First-principles data

At the linear response in PBEsol level, cubic ThPo [No. 221] shows a total EPC strength of 0.11.

According to r²SCAN, orthorhombic Sc2Ir [No. 62] has a computed bandgap of 0.00 eV.

At the r2SCAN+rVV10 level, LiBeN [P21/c] shows a ΔEf of -1.02 eV per atom.

According to r2SCAN+D4, rhombohedral Bi2Te3 [R-3m] has a magnetic moment of 0.00 Bohr magnetons per atom.

According to r²SCAN, monoclinic OsAsP [No. 10] has a magnetic moment of 0.00 Bohr magnetons per atom.

At the r2SCAN+rVV10 level, orthorhombic AcZrO2N [No. 62] shows a cell volume per atom of 14.6 Å3/atom.

At the r2SCAN+rVV10 level, rhombohedral NaSn4(PO4)3 [No. 161] shows a magnetic moment of 0.00 Bohr magnetons per atom.

According to G0W0@r2SCAN, before the exciton, trigonal Mg3Si2Te6 [No. 163] has a computed Eg (G0W0, no excitonic correction) of 2.49 eV.